DFT results

compound, space group, case, method, result
VTe₂, #164, +3.6% shear strain between [1-100] and [0001], LDA, net spin moment 0.00 μ_B/atom
MgPtP, #187, -, LDA, ΔEf -0.67 eV per atom
PbGe₃Si₈, #156, -, r2SCAN, ΔEf 0.12 eV per atom
NiPt₃Si₈, #221, -, PBEsol+DMFT, long-time d-shell moment in the paramagnet (maximum over sites) 0.043 Bohr magnetons; largest instantaneous d-shell moment m_inst 0.986 Bohr magnetons; quasiparticle mass enhancement 1/Z 1.020